Simulation summary

an isolated pair of neutral P and Ni atoms, lowest electronic state found, classical scattering by the repulsive part of the potential, by centre-of-mass energy by scalar-relativistic r²SCAN (remark: not checked against measurements) → MTCS at 100 eV 2.81 Å², MTCS at 300 eV 1.74 Å², MTCS at 1000 eV 0.893 Å², MTCS at 3000 eV 0.418 Å²
a 4-atom Mg cluster on graphene, lowest heaped or upright form by r²SCAN+rVV10 → minimum Mg-Mg interatomic distance in the cluster 3.05 Å, nearest-neighbor distance to a surface C atom 3.85 Å, net Bader charge of the cluster 0.13 e, net spin magnetisation of the cluster by Hirshfeld partitioning 0.0 μ_B, cluster–substrate binding energy excluding the relaxation of the detached cluster (positive = bound) 0.39 eV
selenium–tellurium neutral-atom pair in isolation, lowest-energy state found, separate α and β spatial orbitals by scalar-relativistic r²SCAN → expectation value of S² at a separation of 0.3 Å 2.02, expectation value of S² at a separation of 0.35 Å 1.00, expectation value of S² at a separation of 0.4 Å 1.00, expectation value of S² at a separation of 0.45 Å 6.01, expectation value of S² at a separation of 0.5 Å 6.01, expectation value of S² at a separation of 0.6 Å 6.01
gaseous AlH(CH3)2 by ωB97X-D3(BJ) → dipole moment μ 0.75 D
AlN in the amorphous state, one H2 molecule, lowest-energy site in one cell, centered 2.04 Å from the nearest atom of the pristine glass, shortest contact H–N 2.19 Å by PBE0-D3(BJ) on r²SCAN+rVV10 geometries (remark: not checked against measurements; a learned potential made the glass; bonds of the glass change; for the intact gas, which may also react with the glass) → energy of solution from the gas phase (negative if energetically favourable) 0.14 eV
Ruddlesden-Popper Sr4Ti3O10 with 1 La for Sr and 1 Al for Ti in 2 formula units, lowest arrangement found, stress-free, space group C2, the ideal Ruddlesden-Popper cell's axes a ≤ b, single domain at 0 K and fixed strain by DFT (PBEsol) (remark: the same calculation in r2SCAN+rVV10 missed its lab check; the soft mode is very sensitive to the pseudopotentials; its symmetry isn't settled) → ΔD/(ε_0 ΔE) along a between E = ±1 MV/cm 125, P_a(1 MV/cm) − P_a(0) 10.98 μC/cm², volumetric energy density on charging to 1 MV cm⁻¹ along a 3.87 J/cm³
CF2CO(ads) on Ir(211) by detailed balance with unit sticking on rev-vdW-DF2 (remark: this method missed its lab check on binding energies) → log10 of the desorption rate constant in s⁻¹ at 200 °C -16.6, log10 of the desorption rate constant in s⁻¹ at 300 °C -10.4, log10 of the desorption rate constant in s⁻¹ at 400 °C -6.0
amorphous WO3 surface bearing 4.1 OH groups per square nanometer, a model of the native oxide on W metal, reaction O-[C3H9Si]* + Hf(NMe2)4 → O-Hf(NMe2)3* + [C3H9Si]NMe2 (Hf(NMe2)4 = tetrakis(dimethylamido)hafnium) at a full inhibitor layer of (dimethylamino)trimethylsilane (bound by SiMe3(NMe2) + H* → SiC3H9* + C2H7N; 2.7 per nm²), less one molecule per cell,, A = 1.46 nm², P = 10 Pa by transition-state theory on HSE06-D3(BJ)//r²SCAN+rVV10 (remark: not checked against measurements; from a constrained structure, not a true saddle; one patch of a glass that a learned potential made; the constraint may raise the top; with estimated vibrations) → log₁₀ of the net reaction rate per surface site (s⁻¹) at 150 °C, side reactions ignored -29.7, log₁₀ of the net reaction rate per surface site (s⁻¹) at 250 °C, side reactions ignored -25.1, log₁₀ of the net reaction rate per surface site (s⁻¹) at 350 °C, side reactions ignored -22.0